DFT results

zirconium trichloride (No. 193) was studied in optB88-vdW//rev-vdW-DF2 (remark: has imaginary modes; open d shells are described poorly without a U; only collinear orders in a small cell were searched), where its net magnetic moment per formula unit equals 0.14 μB and its largest atomic moment equals 0.11 μB. Within PBE0-D3(BJ)//ωB97X-D3(BJ), the product complex of the gas-phase oxygen transfer MoCl4 + N2O → MoOCl4 + N2 (triplet spin state) (remark: not checked against measurements) is found to have an enthalpy at 298 K relative to the separated reactants of -133.3 kJ/mol. Within rev-vdW-DF2//r2SCAN+rVV10, H2 adsorbed on Mo(110), with half a layer of O in threefold hollows (2×1) (1.12 nm² cell) (remark: not checked against measurements) is found to have a molecular adsorption energy (negative if bound) of -0.03 eV. Within ωB97X-D3(BJ), gaseous YCl3(AsH3)⁺ (doublet, cation of: (arsine)trichloroyttrium) is found to have a zero-point energy of 0.784 eV, a lowest harmonic wavenumber of 51 cm-1 and a highest harmonic wavenumber of 2398 cm-1. Within rev-vdW-DF2, atomic H adsorbed on Si-terminated C54-TiSi2(111) precovered with 17.6 Ti per nm² (1.36 nm² surface supercell) (remark: the program warned about an electronic state) is found to have a shortest bond from adsorbate H to surface Ti of 1.94 Å. Mode I cleavage on (11-20) in lithium niobate (No. 161) (LiNbO3-type structure, a corrugated cut whose sides interlock by 0.73 Å, with O outermost on both sides) was studied in r2SCAN+rVV10 on r2SCAN geometries (remark: not checked against measurements; a lower structure may be missing), where its relaxed work of separation (both faces together, in the 1×1 cell) equals 2.81 J/m². Within r2SCAN+rVV10//rev-vdW-DF2, the surface reaction SiH4(ads) + Cl(ads) → SiH3(ads) + HCl(ads) on Si-terminated TiSi(210) (lattice parameters b < c < a) (remark: not checked against measurements) is found to have a reaction energy (each species adsorbed separately) of 1.17 eV. A Ga atom (bonded to 4 O; 3.08 Å from the defect) at an O vacancy (charge +2; the missing O was bonded to 2 In and 1 Zn; nearest metals In at 2.6 Å, In at 2.6 Å, Zn at 2.9 Å, Ga at 3.1 Å and In at 3.5 Å) in amorphous mixed oxide of indium, gallium and zinc in the atomic proportions 3:1:1 was studied in HSE06 on r2SCAN geometries (remark: such values missed their lab check; a learned potential made the glass; includes a lasting rearrangement of the glass), where its quadrupole coupling C_Q of ⁷¹Ga equals -16.8 MHz. Within a collision-limit estimate on ωB97M(2)//PBE0-D3(BJ) with Lindemann falloff, the gas-phase reaction Hf(CH3O)(MeCp)2(CH3) → Hf(MeCp)2(CH3) + CH3O (remark: not checked against measurements) is found to have a log10 of an upper bound on the rate constant in s⁻¹ (300 °C, in 100 Pa of N2) of -21.6. (CH3)2NNH2 adsorbed on F-precovered Ir(111) with 9.7 F atoms per nm² (1.03 nm² surface supercell) was studied in r2SCAN+rVV10//rev-vdW-DF2 (remark: the same calculation in rev-vdW-DF2 missed its lab check on clean surfaces), where its adsorption energy (negative if bound) equals -4.25 eV and its change in adsorption energy from the clean surface (positive if weaker) equals -2.06 eV. Within PBEsol ΔSCF on r2SCAN geometries, an O atom (bonded to 1 Al at 1.86 Å and 2 Hf at 2.02 to 2.14 Å; bonded to the added Al; 2.1 Å into the amorphous HfO2 from the electrode's outer plane) at Al on Ti's site (0.3 Å outside the electrode's outer plane) in a stack of a-HfO2 between two TiN(001) contacts (remark: atoms' shifts narrowly missed their lab check; one small model of the interface; the stack has a lower, rebuilt form) is found to have a core-level O 1s binding-energy shift (relative to the same atom without the defect) of 0.39 eV, an initial-state part of the O 1s shift (relative to the same atom without the defect) of 0.06 eV and a final-state (screening) part of the O 1s shift (relative to the same atom without the defect) of 0.33 eV. Within RPBE//r2SCAN+rVV10, a full inhibitor layer of 3-hexyne (bound by hexyne → C6H9* + ½ H2) on clean W(110) surface (lateral cell area 1.48 nm², 3.4 molecules per square nanometre) (remark: r2SCAN+rVV10 missed its lab check on layers' densities and losses) is found to have a mean reaction energy per molecule of -1.57 eV and a reaction energy of putting back the most weakly held molecule of -0.25 eV. Within HSE06 hybrid DFT, interstitial H in β-Si3N4 (P63/m) (net spin 1 μB at charge 0 and 0 μB at charge -1, in a metastable form at charge 0) (remark: one charge is never the lowest (negative U); such values missed their lab check) is found to have a relaxation energy (charge 0, from the geometry of charge -1) of 1.42 eV, a Huang Rhys factor (charge 0, from the geometry of charge -1) of 21, an effective phonon energy (charge 0, along the 0/-1 configuration coordinate) of 63 meV, a relaxation energy (charge -1, from the geometry of charge 0) of 1.79 eV, a Huang Rhys factor (charge -1, from the geometry of charge 0) of 21 and an effective phonon energy (charge -1, along the 0/-1 configuration coordinate) of 81 meV. an isolated pair of neutral Ir and Bi atoms (lowest electronic state found) was studied in scalar-relativistic r2SCAN, where its energy of the next electron configuration found above the lowest (1.2 Å apart) equals 0.92 eV, its energy of the next electron configuration found above the lowest (1.3 Å apart) equals 0.75 eV, its energy of the next electron configuration found above the lowest (1.4 Å apart) equals 0.56 eV, its energy of the next electron configuration found above the lowest (1.5 Å apart) equals 0.41 eV, its energy of the next electron configuration found above the lowest (2 Å apart) equals 0.68 eV and its energy of the next electron configuration found above the lowest (2.2 Å apart) equals 0.18 eV. Within rev-vdW-DF2 on r2SCAN+rVV10 geometries, one Ne atom in amorphous SiCN:H dielectric whose H atomic fraction is 39% (represented by Si36N22C28H54) (at the diffusion bottleneck of one supercell, ring containing 13 Si, 10 C and 3 N, centred 2 Å from the nearest atom of the undistorted network, closest approach Ne···H 2.12 Å) (remark: not checked against measurements; the glass is a bond-switching model) is found to have a barrier to permeation (highest point of the easiest path through the glass, relative to the free gas) of 0.26 eV and a barrier to diffusion (highest point of the easiest path through the glass, relative to the lowest site) of 0.35 eV. A metal with a share of the trapped electrons at interstitial H (charge -1; with two electrons trapped on metals) in am-InGaZnO4 was studied in HSE06 on r2SCAN geometries (remark: such values missed their lab check; a learned potential made the glass; some sites may ionize in a larger cell; some sites include a lasting rearrangement of the glass; most sites are probably less stable than at charge +1), where its size of the quadrupole coupling C_Q of ⁷¹Ga (mean over 18 sites where that is Ga) equals 20.6 MHz, its size of the quadrupole coupling C_Q of ⁷¹Ga (lowest of 18 sites where that is Ga) equals 7.5 MHz, its size of the quadrupole coupling C_Q of ⁷¹Ga (highest of 18 sites where that is Ga) equals 36.6 MHz and its scatter (1σ) of the size of the quadrupole coupling C_Q of ⁷¹Ga (over 18 sites where that is Ga) equals 6.9 MHz. Within r2SCAN on r2SCAN+rVV10 geometries, a surface O atom (bonded to Si, and to Si of the adsorbate; 0.1 Å above the adsorbate-free surface's top heavy atom) beside the adsorbed product of the step O-SiMe2(NMe2)* → O-SiHMe2* + MeN=CH2 (earlier: SiMe2(NMe2)2 binds at O-H and loses NMe2 as HNMe2) on α-cristobalite SiO2(101) with 4.9 single silanols per nm² (coverage 0.61 per nm²) (remark: the product may have lower forms) is found to have a Bader charge of O (ground state) of -1.63 e and a Bader charge of O (with the core hole, counting its charge) of -0.91 e. anatase TiO2 ((001) film at -2% biaxial strain, space group I41/amd, the ideal anatase cell's axes a ≤ b) was studied in DFT-LDA (remark: not checked against measurements), where its lattice constant a equals 3.667 Å, its lattice constant b equals 3.667 Å, its lattice constant c equals 9.782 Å and its volume per formula unit equals 32.89 Å³. Within ωB97X-D3(BJ), the gas-phase insertion TiI4 + SiF2 → Ti(SiF2I)I3 (remark: the bond is only partly broken in the product) is found to have a Ti-I distance (broken bond, in the product) of 2.77 Å, a Ti-I Mayer bond order (broken bond, in the product) of 0.70, a Ti-Si distance (new bond in the product) of 2.44 Å, a Ti-Si Mayer bond order (new bond in the product) of 0.87, a Si-I distance (new bond in the product) of 2.52 Å and a Si-I Mayer bond order (new bond in the product) of 0.82. a two-atom system of uncharged Ir and Tl in free space (lowest-energy state found, with respect to the isolated atoms) was studied in scalar-relativistic ωB97M-V (remark: not checked against measurements; lacks spin-orbit coupling, which matters here), where its interaction energy (2 Å apart) equals 2.221 eV, its interaction energy (2.2 Å apart) equals -0.747 eV and its interaction energy (2.4 Å apart) equals -1.929 eV. Within B3LYP-D4/C-PCM with no outer waters, [Fe(CN)2(H2O)4]+ (solvent: water) (octahedral, sextet, ligand bound by 2 C; ligand, in any protonation state: cyanide) is found to have a highest harmonic wavenumber of 3806 cm-1. Within RPBE, Ag at the Σ5 (001) twist GB in fcc Cu (1 solute atom per 0.64 nm²) (remark: the same calculation in r2SCAN missed its lab check) is found to have a segregation energy from a substitutional site in bulk Cu (negative if bound) (most stable site) of -0.44 eV. Ni on Hf's site in monoclinic HfO2 (P21/c) (in its lowest form at each charge) was studied in DD-r2SCAN (remark: the spin is unsure; not checked against measurements), where its relaxation volume (charge 0) equals -0.7 Å³. Within HSE06-D3(BJ)//r2SCAN+rVV10 with a CCSD(T) cluster correction, the etch step (*Si)2(*SiF)SiF + MeOH(g) → (*Si)2(*SiF)Si(OCH3) + HF(g) (MeOH replacing F) on F-Si(100) surface (2×1, 1 F on each dimer atom) (1.18 nm² supercell) (remark: not checked against measurements) is found to have an adsorption energy before reaction (negative if bound) of -0.49 eV, a reaction energy (from the separated reactants to the separated products) of 0.09 eV, a reaction energy (from the separated reactants to the adsorbed products, before desorption) of -0.38 eV and a desorption energy of the gaseous product of 0.47 eV. gaseous Al(CF3)2 (name: bis(trifluoromethyl)aluminium) was studied in PBE0-D3(BJ)//ωB97X-D3(BJ) (remark: not checked against measurements), where its vertical ionization energy equals 9.12 eV, its adiabatic ionization energy (the cation is rearranged) equals 5.44 eV, its vertical electron affinity equals 1.95 eV, its adiabatic electron affinity equals 2.43 eV and its anion vertical detachment energy equals 2.90 eV. Within optB88-vdW//rev-vdW-DF2, the reaction RhO(hfac)* → Rh(hfac)* + O* on Rh(111) (hfac: hexafluoroacetylacetonate) (remark: the same calculation in rev-vdW-DF2 missed its lab check) is found to have an activation barrier from the adsorbed reactant of 0.52 eV. Within RPBE on r2SCAN+rVV10 geometries, a shorted FeCAP made of (001)-oriented Pca21 HfO2 and Ag(111) electrodes (single-domain film of 8 cation layers, sharp interfaces, fcc Ag electrodes strained to the film lattice, P relative to cubic fluorite) (remark: the same calculation in HSE06 missed its lab check) is found to have an electron barrier (interface that the polarization points away from) of 2.47 eV, an electron barrier (interface that the polarization points toward) of 2.11 eV, a hole barrier (interface that the polarization points away from) of 2.08 eV and a hole barrier (interface that the polarization points toward) of 2.45 eV. H bound to the V vacancy in vanadium carbide (No. 225) was studied in r2SCAN+rVV10 on rescaled r2SCAN geometries (remark: not checked against measurements; run without spin, though r2SCAN would give the crystal moments; the lone vacancy reconstructs, with host C displaced off the lattice sites), where its log10 of the vacancies per host atom needed to trap half of the H (100 °C) equals -30.0, its log10 of the vacancies per host atom needed to trap half of the H (400 °C) equals -16.5 and its log10 of the vacancies per host atom needed to trap half of the H (800 °C) equals -10.3. Within DD-PBE0 on HSE06 geometries, nitrogen in an interstitial position (N_i) in beta-gallium oxide (No. 12) (charge +2, spin 1/2, about C1 symmetry, nucleus: Ga with 3 O at 1.79 to 1.82 Å and 1 N at 1.98 Å, 1.98 Å from the atom with the most spin) (remark: the isotropic part lacks core polarization) is found to have an isotropic ⁶⁹Ga hyperfine coupling a of -40.8 MHz and an axial ⁶⁹Ga hyperfine coupling b (A∥ = a + 2b) of -2.69 MHz. the gas-phase dissociation Sn(iPr)(NMe2)2 → Sn(iPr)(NMe2) + NMe2 was studied in ωB97M-V//ωB97X-D3(BJ) (remark: not checked against measurements), where its bond dissociation energy at 0 K equals 1.11 eV. Within ωB97X-D3(BJ), the transition state of the gas-phase ligand exchange IrCp(CO)2 + Al(CH3)3 → Ir(CH3)(CO)2 + Al(CH3)2Cp (singlet path, step 1 of 2) is found to have a magnitude of the imaginary frequency of 170 cm-1 and a total Hirshfeld charge on the first reactant's atoms of 0.21 e. A vacancy of O next to a vacancy of O in wurtzite ZnO (P63mc) (net spin 1 μB at charge +3 and 0 μB at charge +2) was studied in DD-r2SCAN (remark: one charge is never the lowest (negative U); the pair isn't bound at some charges; such barriers missed their lab check, and real ones can be far lower), where its Marcus capture barrier (electron capture at charge +3) equals 0.35 eV, its classical capture barrier from the configuration-coordinate curves (hole capture at charge +2) equals 0.01 eV and its Marcus capture barrier (hole capture at charge +2) equals 0.00 eV.